r2SCAN predicts that Cd2GaLiS4 (I-42m) ((001) plane strained biaxially by +3%, remaining dimensions unchanged) has an energy difference ΔE with respect to the unstrained lattice of 12.97 meV atom⁻¹ and a mean biaxial stress (tension positive) of 2.856 GPa.
r2SCAN gives AgInO4Sn (I-4) (remark: doubtful) an average electronic part of the relative permittivity of 4.169 and a directionally averaged long-wavelength refractive index of 2.042.